Computed values

When Mg on In's site with added H near the interface of amorphous Al2O3 on bixbyite In2O3(001) (3.8 Å into the bixbyite In2O3 from interface 1) is calculated with hybrid DFT (HSE06) (remark: one site in one model; the passivant doesn't stay bonded at the defect; not checked against measurements), the binding energy (positive if bound) relative to interstitial H 7.3 Å into the bixbyite In2O3 (Fermi level at the VBM of bixbyite In2O3) is -0.05 eV.